[HSE06@PBE] As2Sb2SeTe4S, 2D slab: calculated bandgap energy = 0.93 eV
[r2SCAN meta-GGA] half-Heusler YNiSb, neutral antimony vacancy, periodic cell with 24 atoms: avg. 1NN radial relaxation around the defect (+ outward, − inward) = 0.161 Å, displacement d_max of the most displaced host atom = 0.161 Å
[SevenNet-0 (machine-learned potential)] Cs2PdHgCl6 (space group I4/mmm): ΔEf = -1.25 eV atom⁻¹
[DFT (PBEsol)] TaWMoP3 (space group P3m1), (11-20) face, 9.7-Å-thick slab: vacuum work function = 4.47 eV
[DFT (PBE)] YCoGa5 (space group P4/mmm), neutral yttrium vacancy, periodic cell with 28 atoms: avg. 1NN radial relaxation around the defect (+ outward, − inward) = -0.134 Å, displacement d_max of the most displaced host atom = 0.170 Å
[DFT (PBE)] YSc2In2N5 (space group Immm), substitutional silicon on the nitrogen site (next to 2 In and 4 Sc), Si doping level: 10%: lattice parameter along the a axis = 3.363 Å, b = 4.849 Å, c = 16.98 Å, average distance from the dopant site to its 6 nearest neighbors = 2.609 Å, relative change in mean atomic volume = 8.200 %
[DFT (PBEsol)] Na3LiAgCl3Br2 (space group Imm2), (100) face, 7.9-Å-thick slab: surface formation energy = 0.30 J/m^2
[DFT (PBEsol)] WC-type niobium nitride, (11-20) face, 5.9-Å-thick slab: vacuum work function = 4.07 eV; vs observed: NbN (phase not stated): work function = 3.92 eV
[DFT (PBEsol)] InAl5Sb6 (space group P2), substitutional mercury on the aluminum site (site 3 of 3), 1-in-10 replacement: substitution energy E_sub = 0.77 eV
[DFT (PBEsol)] Sc4In3N7 (space group C2/m), neutral scandium vacancy (site 1 of 2), 42 atoms per supercell, pure elements as reference (remark: doubtful): formation enthalpy = 9.24 eV
[MACE-MPA-0 (machine-learned potential)] wolframite-type indium niobate, (001) face, 10.4-Å-thick slab: surface formation energy = 1.06 J/m^2
[PET-OMat-S (machine-learned potential)] W2Se3Te (space group P3m1), neutral selenium vacancy (site 3 of 3), 24 atoms per supercell, pure elements as reference (remark: doubtful: it includes the strain energy of another functional's geometry): formation enthalpy = 3.16 eV
[PBE+D3] CaMgF4 (space group Cmmm), (010) face, 3.6-Å-thick slab: ionisation energy = 6.85 eV
[SevenNet-0 (machine-learned potential)] MgCd2Zn3O6 (space group P3m1), neutral cadmium vacancy (site 2 of 2), 36 atoms per supercell, pure elements as reference: formation enthalpy = 4.33 eV
[SevenNet-l3i5 (machine-learned potential)] HfZr2N3 (space group I4/mmm): isotropic shear modulus μ (Hill approximation) = 122.7 GPa, Hill-averaged Young's modulus = 315.8 GPa, elastic tensor component C11 = 408.8 GPa, elastic tensor component C12 = 216.6 GPa, elastic tensor component C13 = 132.8 GPa, elastic tensor component C33 = 445.4 GPa
[DFT (PBEsol)] rhombohedral Sb (space group R-3m), Ge substituting for Sb, 1 in 32: average DOS within approximately ±0.4 eV of the Fermi level = 0.277 states/eV per atom